First-principles data

Ni₃Ir (#71); vdW-DF-C09; density of states within about 0.2 eV of the Fermi level 1.817 states/eV per atom; mean Fermi velocity 1.953 10⁵ m/s
CdBi₂ (#164); PBEsol+D3; density of states within about 0.2 eV of the Fermi level 0.465 states/eV per atom; mean Fermi velocity 7.517 10⁵ m/s
NbGaF₃ (#221); r²SCAN; density of states within about 0.2 eV of the Fermi level 1.262 states/eV per atom
LiY₂Cu₂ (#127), at 2 GPa; mBEEF (remark: doubtful); density of states within about 0.2 eV of the Fermi level 0.812 states/eV per atom
ordered RuNiCuAl₀.₅Ga₀.₅ (#99); GGA-PBEsol; density of states within about 0.2 eV of the Fermi level 1.012 states/eV per atom
HfNi₂Si₂ (#139), +1% uniaxial strain along [110], other dimensions held; HSE; density of states within about 0.2 eV of the Fermi level 0.321 states/eV per atom
ordered InSbS₁.₅Te₁.₅ (#10); DFT-LDA; density of states within about 0.2 eV of the Fermi level 0.238 states/eV per atom
HfTaV₂Ge₂ (#99); r²SCAN; density of states within about 0.2 eV of the Fermi level 0.357 states/eV per atom; shear modulus (Hill average) 74.20 GPa; Young's modulus (Hill average) 196.4 GPa; elastic constant C11 239.3 GPa; elastic constant C12 204.5 GPa; elastic constant C13 104.6 GPa